First-principles data

| crystal | space group | theory | remark | E_f [eV per atom] |
|---|---|---|---|---|
| hexagonal NbVP | P6̄2m | PBEsol | - | -1.0 |
| rhombohedral BaCuZnAl | R3m | HSE06 | - | -0.2 |
| orthorhombic HfSe₂ (hafnium diselenide) | Pbca | LDA | doubtful: it includes the strain energy of another functional's geometry | -1.2 |
| tetragonal SrAgGa₃ | I4mm | rSCAN | doubtful: it includes the strain energy of another functional's geometry | -0.4 |
| tetragonal Mo₂NbRu₂Cu | P4mm | PBEsol | - | 0.1 |
| tetragonal ReNi₈ | I4/mmm | MACE-MPA-0 (machine-learned potential) | - | 0.0 |
| trigonal TiSnTaSe₆ | P3m1 | rev-vdW-DF2 | doubtful: it includes the strain energy of another functional's geometry | -0.7 |
| Sr4Pt | P2/m | rev-vdW-DF2 | - | -0.4 |
| hexagonal TaNiP | P6̄m2 | PBEsol | - | -0.8 |
| tetragonal GaAlBi₂ | I4̄2d | r²SCAN+rVV10 | - | 0.0 |
| tetragonal Cs₃RbS₂ | P4̄m2 | PBEsol+D3(BJ) | - | -1.2 |
| tetragonal Ta₂HfC₂Si | I4mm | WC | doubtful: it includes the strain energy of another functional's geometry | -0.4 |
| monoclinic Mg₄Te₃S | Cm | HSE06 | - | -1.1 |
| rhombohedral B₅P₃AsSb | R3m | PET-MAD-S 1.6 (machine-learned potential) | - | -0.2 |
| hexagonal SrGa₂ (strontium digallide) | P6/mmm | optB88-vdW | - | -0.6 |
| LaAg2GeSi | I4mm | vdW-DF3-opt2 | - | -0.5 |
| Sc4FeRu3 | Im-3m | MACE-MPA-0 (machine-learned potential) | - | -0.4 |
| monoclinic Ba₂LaTaO₆ | C2/m | AM05 | - | -3.2 |
| orthorhombic Ti₂MoAl₃ | Cmmm | PBEsol | - | -0.4 |
| orthorhombic TiPdGe | Pnma | r2SCAN | - | -0.7 |
| Zr3Co6Al2In | Immm | r²SCAN+rVV10 | - | -0.4 |
| tetragonal K₂HgSiSe₄ | I4̄2m | BLYP | - | -0.9 |
| InYAl4 | P-3m1 | PBEsol | - | -0.2 |
| trigonal InSiTe₃ | P3̄1m | BEEF-vdW | - | -0.2 |
| trigonal YZr₂N₃ | P3̄m1 | HSE06 | - | -1.9 |
| cubic ScHfRh₂ | Fm3̄m | mBEEF | - | -1.0 |
| TaPt4 | I4/m | SevenNet-l3i5 (machine-learned potential) | - | -0.6 |
| monoclinic Sc₂SSeTe | P2₁/m | vdW-DF2 | - | -1.7 |
| rhombohedral SrSnS₃ | R3̄c | r2SCAN | - | -1.2 |
| monoclinic Sr₂BaPbS₄ | P2/m | mBEEF | - | -1.9 |
| orthorhombic In₃GaP₃Bi | Pmm2 | LDA | doubtful: it includes the strain energy of another functional's geometry | -0.1 |
| tetragonal Hf₃Ru₂Ir | P4/mmm | r²SCAN+rVV10 | doubtful: it includes the strain energy of another functional's geometry | -0.9 |